CuAuBe₂ (space group Fm3̄m) | r2SCAN | rms Fermi velocity: 12.79 10⁵ m/s | plasma frequency along the a axis: 9.38 eV | ω_p (E ∥ b): 9.38 eV | Drude plasma frequency for E ∥ c: 9.38 eV
L12 MgAg₃ | r2SCAN | rms Fermi velocity: 13.67 10⁵ m/s | plasma frequency along the a axis: 8.84 eV | ω_p (E ∥ b): 8.84 eV | Drude plasma frequency for E ∥ c: 8.84 eV
CuAg₂Zn₃ (space group P6̄2m) | r2SCAN | rms Fermi velocity: 11.20 10⁵ m/s
AuBe₂ (space group Fd3̄m) | r2SCAN | rms Fermi velocity: 11.58 10⁵ m/s | plasma frequency along the a axis: 6.24 eV | ω_p (E ∥ b): 6.24 eV | Drude plasma frequency for E ∥ c: 6.24 eV